Computed values

Task: estimate the r2SCAN+U shifted to the HSE06 gap result for MgMn4Ta4Nb4O24 (P1).
Answer: n$_∞$ 2.26, ε$_∞$ 5.09, index of refraction n for 589 nm light 2.39, long-wavelength birefringence 0.160, birefringence Δn at 589 nm 0.244 and direct absorption edge (α = 1 μm⁻¹) 1.71 eV

Task: estimate the r2SCAN result for ordered Sr$_2$Ga$_{0.5}$Al$_{0.5}$ (P4/mmm, #123).
Answer: average volume per atom 38 Å^3/atom

Q: What does r2SCAN give for Au$_3$Ag$_5$Ba$_2$ (Ibam, #72)?
A: The DOS at the Fermi level (SOC included) is 0.26 per eV per atom.

Q: What does r2SCAN give for Fe$_{17}$Tb$_2$N$_3$ (R-3m, #166)?
A: The average volume per atom is 12 Å^3/atom.